DFT results

formula	space group	theory	remark	net spin moment [μ_B/atom]
monoclinic Ni25RhPd5AuGe30BAs	Pm	r2SCAN meta-GGA	-	0.0
pyrochlore Y2Ge2O7	Fd-3m	r2SCAN meta-GGA	-	0.0
tetragonal Ni17CuSn4Te2Se2	P4mm	r2SCAN meta-GGA	the magnetic order is undecided	0.0
orthorhombic Ba4Mg2Cd2SbAs3F4	Cmm2	r2SCAN meta-GGA	-	0.0
triclinic K8HC13O(OH)7	P-1	r2SCAN+rVV10	-	0.0
triclinic NiTi9O15	P-1	r2SCAN meta-GGA	the magnetic order is undecided	0.0
Y9Co8Ga2Al5	Pm	r2SCAN meta-GGA	-	0.0
tetragonal KCaSb	P4/nmm	r2SCAN+rVV10	-	0.0
trigonal V2WO8	P-3m1	r2SCAN+U	-	0.0
Sc2TeSe2	R-3m	r2SCAN+rVV10	-	0.0
cotunnite-type CaF2	-	r2SCAN+rVV10	-	0.0
trigonal Ca2Mg12Mn4Rh9Pd8	P-3m1	r2SCAN meta-GGA	-	0.0
hexagonal Ru3B2	P-62m	r2SCAN meta-GGA	-	0.0
Mg4Te3Se	P-4m2	r2SCAN+rVV10	-	0.0
orthorhombic Sr2NiO4	Cmce	r2SCAN meta-GGA	-	0.0
monoclinic Sb2TeSe2	P2_1/c	r2SCAN+rVV10	-	0.0